DFT results

crystal; symmetry; method; remark; highest-frequency Γ mode without LO–TO splitting [cm^-1]
Hf3RhS6; R-3; MACE-MPA-0 (machine-learned potential); without LO-TO splitting; 321
GaZnNi4Hf2; No. 164; PET-OMat-S (machine-learned potential); without LO-TO splitting; 256
Ti4CrAlN2; P-6m2; GGA-PBEsol; without LO-TO splitting; 599
Hf2Ta2C3; R3m; PET-OMAD-S (machine-learned potential); without LO-TO splitting; 676
SnCu2In2; No. 15; PET-MAD-S 1.6 (machine-learned potential); without LO-TO splitting; 217
Au4Pd3; No. 71; EAM (force field); without LO-TO splitting; 161
BaPdO3; C2/m; GGA-PBEsol; without LO-TO splitting; 589
MnCrVGe; No. 216; MACE-MPA-0 (machine-learned potential); without LO-TO splitting; 252
Bi6In12Ag; No. 148; GGA-PBEsol; without LO-TO splitting; 111
Al2Ti6O; No. 164; SevenNet-0 (machine-learned potential); without LO-TO splitting; 409
Al2InIr3; No. 123; GGA-PBEsol; without LO-TO splitting; 408
Ga2PdPtLa; No. 129; GGA-PBEsol; without LO-TO splitting; 221
IrRaNaH6; No. 216; GGA-PBEsol; without LO-TO splitting; 2009
YMg5Ba4; No. 123; PET-OMat-S (machine-learned potential); without LO-TO splitting; 172
Sn3HgSbAs; No. 11; MACE-MPA-0 (machine-learned potential); without LO-TO splitting; 123
PdPt2Ti2; No. 127; EAM (force field); without LO-TO splitting; 284